DFT results

the second transition state in the aqueous oxidation of the Si-Si bond of SiH2(OH)-Si(SiH3)3 (a cluster model of silicon) by peracetic acid, 3 further explicit waters, etchant at 1 mol/L, multistep oxidation; at this point: Si-O forms, Si-Si breaks and O-O breaks by B3LYP-D4/C-PCM => d(Si–Si) for the bond to the leaving group 2.433 Å, magnitude of the imaginary vibrational frequency 367 cm⁻¹
clean (110) surface of tungsten, O atom (bonded to C, and to W of the surface) of intact adsorbed Mo(CO)6, coverage 0.88 per nm² by r²SCAN ΔSCF on r²SCAN+rVV10 geometries (remark: its lab check passed, but had no case like this; at best metastable, as a reacted form is lower) => O 1s BE (vs. E_F, one-point calibration to experiment) 530.60 eV
t-ZrO₂ (110) slab in vacuum (P42/nmc, 8 cation layers), indexed on a 3.6 × 3.6 × 5.2 Å cell, with 2 × (O replaced by 2 F) on each face per 26 Å² cell by r²SCAN+rVV10 (remark: not checked against measurements; it may have no barrier to the lower form; only metastable) => cation layer 1 effective coordination number (layers numbered from the surface, mean of top and bottom) 6.9, cation layer 2 effective coordination number (layers numbered from the surface, mean of top and bottom) 6.55, cation layer 3 effective coordination number (layers numbered from the surface, mean of top and bottom) 6.5, cation layer 4 effective coordination number (layers numbered from the surface, mean of top and bottom) 6.7
P_S point defect in 1L Janus WSSe (2H), free-standing by HSE (remark: not checked against measurements) => formation energy when neutral (from black P and α-S) 2.04 eV